At the r2SCAN+D3(BJ) level, 1T-HfTe2 [P-3m1] shows a density of states within about 0.2 eV of the Fermi energy of 0.167 states/eV per atom and an average electron speed at the Fermi level of 3.626 10⁵ m/s.
At the GGA-PBEsol level, Ce2O2S [P-3m1] (+1% biaxial strain in the (0001) plane) (remark: doubtful) shows a density of states within about 0.2 eV of the Fermi energy of 2.527 states/eV per atom.
At the GGA-PBEsol level, ordered ScSn₀.₇₅Ge₀.₂₅ [Pmm2] shows a density of states within about 0.2 eV of the Fermi energy of 0.576 states/eV per atom.
According to MS-B86bl, Pd₇PbP₂ [I4/mmm] ((001) biaxial strain, ε = -1.2%) (remark: doubtful) has a density of states within about 0.2 eV of the Fermi energy of 0.423 states/eV per atom.
According to rev-vdW-DF2, TiSe2 [R-3m] (+2.4% biaxial strain in the (0001) plane, other dimensions held) (remark: doubtful: the average over energy may be far from the value at the Fermi level itself, and can even change the other way) has a density of states within about 0.2 eV of the Fermi energy of 0.292 states/eV per atom.
According to HSE12s, PuIr₃B₂ [P6/mmm] ((0001) in-plane biaxial strain of +2.4%, no out-of-plane cell relaxation) has a density of states within about 0.2 eV of the Fermi energy of 0.300 states/eV per atom, a spin polarisation of the electronic states near the Fermi level of 42.08 %, a highest spin moment of any atom of 5.129 μ_B, a strain energy per atom of 28.66 meV per atom and a mean in-plane stress (negative in compression) of 13.21 GPa.
According to LDA, BaZn₃Si [P4/nmm] has a density of states within about 0.2 eV of the Fermi energy of 0.454 states/eV per atom.
According to PBEsol+D3(BJ), Al [Fm-3m] (+1.12% shear strain between [001] and [110]) has a density of states within about 0.2 eV of the Fermi energy of 0.374 states/eV per atom, an average electron speed at the Fermi level of 14.77 10⁵ m/s, a strain energy per atom of 0.456 meV per atom and a shearing stress of 0.614 GPa.
According to MS-B86bl, KU₂S₆ [Immm] has a density of states within about 0.2 eV of the Fermi energy of 1.125 states/eV per atom, a spin polarisation of the electronic states near the Fermi level of 90.53 % and a highest spin moment of any atom of 1.788 μ_B.
According to vdW-DF2, Hf₆NiAs₂ [P6̄2m] (keeping the Ti₆NiAs₂ lattice) has a density of states within about 0.2 eV of the Fermi energy of 0.623 states/eV per atom.
At the rSCAN level, MgPd₃Cu₂ [P3̄m1] ((101̄0) in-plane biaxial strain of +4.5%, no out-of-plane cell relaxation) shows a density of states within about 0.2 eV of the Fermi energy of 0.211 states/eV per atom, a strain energy per atom of 50.28 meV per atom and a mean in-plane stress (negative in compression) of 11.52 GPa.
At the GGA-PBEsol level, Nb₃Ru₄Ni [I4/mmm] shows a density of states within about 0.2 eV of the Fermi energy of 0.936 states/eV per atom, a spin polarisation of the electronic states near the Fermi level of -28.09 %, a shear modulus (VRH average) of 88.37 GPa, a Hill-averaged Young's modulus of 237.6 GPa, a C11 of 413.4 GPa and a C12 of 158.0 GPa.
At the WC level, WMo2Ni2 [I4mm] shows a density of states within about 0.2 eV of the Fermi energy of 0.367 states/eV per atom.
At the optB86b-vdW level, NiAg₇ [I4/mmm] shows a density of states within about 0.2 eV of the Fermi energy of 0.372 states/eV per atom.
At the BEEF-vdW level, Na2CuBr4 [Cmmm] shows a density of states within about 0.2 eV of the Fermi energy of 0.501 states/eV per atom, a spin polarisation of the electronic states near the Fermi level of -93.59 % and a highest spin moment of any atom of 0.430 μ_B.
At the HSE level, Ca₂PtAu [Amm2] (ε_[100] = +2.4%, uniaxial) shows a density of states within about 0.2 eV of the Fermi energy of 0.330 states/eV per atom, an average electron speed at the Fermi level of 6.967 10⁵ m/s and a σ_uniaxial (tensile > 0) of 1.532 GPa.